DFT results

At the GGA-PBEsol level, Ti2N2S (Cmc21) shows a static dielectric constant κ of 15.1.
At the GGA-PBEsol level, NaAgTa2N4 (I-4) shows a static dielectric constant κ of 12.0.
At the GGA-PBEsol level, BeZnS2 (Pmn21) shows a static dielectric constant κ of 8.3.
According to GGA-PBEsol, La3BiO3 (C2/m) (remark: doubtful) has a static dielectric constant κ of 30.5.
At the GGA-PBEsol level, Na6H2Cl3F (Cm) shows a static dielectric constant κ of 9.4.
According to GGA-PBEsol, CsRb2Ag3P2 (R-3m) (remark: doubtful) has a static dielectric constant κ of 12.3.
According to r²SCAN, Al4Sb3P (P-43m) (remark: doubtful) has a static dielectric constant κ of 11.3.
At the GGA-PBEsol level, CuBSTe (I212121) (remark: doubtful) shows a static dielectric constant κ of 12.0.
At the GGA-PBEsol level, Cs5AuAsP (R3m) (remark: doubtful) shows a static dielectric constant κ of 18.0.
According to GGA-PBEsol, MgZn3S2Te2 (Pm) (remark: doubtful) has a static dielectric constant κ of 10.5.
At the GGA-PBEsol level, Mg3BN3 (P63/m) shows a static dielectric constant κ of 12.3.
At the GGA-PBEsol level, AlIn2Si3C3N3 (P31m) shows a static dielectric constant κ of 10.9.
According to GGA-PBEsol, SrCaMgP2 (Cmc21) (remark: doubtful) has a static dielectric constant κ of 16.3.
According to GGA-PBEsol, Cs4BeP2 (R-3m) has a static dielectric constant κ of 9.6.
At the SG4 level, Ga2SeSTe (Cc) shows a static dielectric constant κ of 10.0.
At the GGA-PBEsol level, Cs2GeCl4Br2 (I4/mmm) shows a static dielectric constant κ of 6.1.
According to GGA-PBEsol, Mg5Zn2O7 (Immm) has a static dielectric constant κ of 13.8.
At the GGA-PBEsol level, RbK3ZnP2 (R3m) (remark: doubtful) shows a static dielectric constant κ of 8.6.
At the r²SCAN+D3(BJ)-ATM level, Mg3CdSn2O8 (Pm) shows a static dielectric constant κ of 13.1.
At the GGA-PBEsol level, ordered Rb0.5Li0.5Cl (P4/nmm) shows a static dielectric constant κ of 7.5.
At the GGA-PBEsol level, YScIn4N6 (C2/m) (remark: doubtful) shows a static dielectric constant κ of 44.1.
At the GGA-PBEsol level, BeNaAgSiSe4 (I-4) shows a static dielectric constant κ of 9.6.
According to GGA-PBEsol, AgAlSTe (Cc) (remark: doubtful) has a static dielectric constant κ of 10.0.
At the GGA-PBEsol level, MgBe7C4 (P-43m) (remark: doubtful) shows a static dielectric constant κ of 16.9.